First-principles data

LDA run on Cs₂KRhF₆ (Fm3̄m), barium atom occupying a potassium lattice site, substituted fraction x = 1/4 finished: net spin moment of the cell = 0.997 μB, largest spin moment on one atom = 0.210 μB